Computed values

| crystal | space group | system | theory | ionization potential [eV] |
|---|---|---|---|---|
| KGaH4 | Pnma | (001) surface | DFT (r2SCAN) | 6.59 |
| SbAsS3 | Pnma, #62 | (001) surface | r2SCAN+rVV10 | 5.70 |
| SrCaSn | Pnma | (100) surface | DFT (r2SCAN) | 2.38 |
| Ba4FeNbO8 | P2_1/c, #14 | (100) surface | DFT (r2SCAN) | 2.42 |
| RbGe3As3 | Pnma | (001) surface | DFT (r2SCAN) | 3.00 |
| chalcopyrite magnesium germanium phosphide | - | (110) surface | DFT (r2SCAN) | 5.67 |
| anti-K2NiF4-type Ca4Bi2O | - | (001) surface | DFT (r2SCAN) | 3.72 |
| alpha-lithium aluminium hydride | P2_1/c, #14 | (11-2) surface | DFT (r2SCAN) | 6.61 |
| GaAlTe3 | Cc, #9 | (010) surface | r2SCAN+rVV10 | 5.16 |
| rock-salt lanthanum nitride | - | (100) surface | DFT (r2SCAN) | 2.97 |
| CaZn2N2 | P-3m1, #164 | (0001) surface | DFT (r2SCAN) | 3.88 |
| Al(SeH)Se | Pca2_1, #29 | (010) surface | DFT (r2SCAN) | 6.39 |
| infinite-layer SrFeO2 | P4/mmm, #123 | (112) surface | DFT (r2SCAN) | 3.79 |
| aluminum tetraoxycarbide | Cmc2_1, #36 | (010) surface | r2SCAN+rVV10 | 5.50 |
| InTeS | P2_1/c, #14 | (10-2) surface | r2SCAN+rVV10 | 6.18 |
| TlSe-type thallium indium disulfide | - | (110) surface | r2SCAN+rVV10 | 4.81 |
| TiSn2O6 | P4_2/mnm, #136 | (110) surface | DFT (r2SCAN) | 7.70 |
| Mn ferrite | Imma, #74 | (110) surface | r2SCAN+U | 4.97 |
| CaBeO2 | P3_121, #152 | (01-12) surface | DFT (r2SCAN) | 5.37 |
| rubidium magnesium iodide | P6_3/mmc, #194 | (10-10) surface | r2SCAN+rVV10 | 5.59 |
| Al4(P2S6)3 | C2, #5 | (001) surface | r2SCAN+rVV10 | 6.48 |
| Bi2MoO6 | Cmce | (130) surface | DFT (r2SCAN) | 6.97 |
| cubic barium fluoride | - | (111) surface | DFT (r2SCAN) | 7.63 |
| orthorhombic MgSiN2 | Pna21 | (100) surface | DFT (r2SCAN) | 4.91 |
| Bi3AlSb2O11 | Pc, #7 | (010) surface | DFT (r2SCAN) | 6.41 |
| Zn2Sn2As3N | C2, #5 | (001) surface | DFT (r2SCAN) | 5.02 |
| AgGa(SeO4)2 | R-3, #148 | (0001) surface | r2SCAN+rVV10 | 6.92 |
| SiSb | P-6m2, #187 | (0001) surface | DFT (r2SCAN) | 5.16 |
| alpha-cadmium diphosphide | - | (100) surface | r2SCAN+rVV10 | 4.83 |
| zircon-type NbBO4 | - | (101) surface | DFT (r2SCAN) | 7.44 |
| Mn5O8 | C2/m | (100) surface | DFT (r2SCAN) | 4.36 |
| Cu2WO5 | C2/m, #12 | (10-1) surface | DFT (r2SCAN) | 6.75 |